Tm2Cr2C3 (thulium chromium carbide) [#12] / r²SCAN / volume: 12.9 Å³ per atom